First-principles data

[ωB97M-V//r²SCAN+rVV10] OH adsorbed on AlN(10-10), with one OH on each top Al and one H on each top N, coverage 1.08 per nm², intact (remark: not checked against measurements; the surface is metastable, as it has a lower form; at best metastable, as a reacted form is lower in r2SCAN+rVV10; a bond of the surface opens): adsorbate binding energy Eb (more negative = stronger binding) = -0.41 eV